DFT results

[GGA-PBE] Ba2TaSnO6 (P4/mmm, #123): lattice constant a = 4.196 Å, lattice constant c = 8.593 Å, density = 7.356 g/cm³, mean distance to the nearest neighbour = 2.233 Å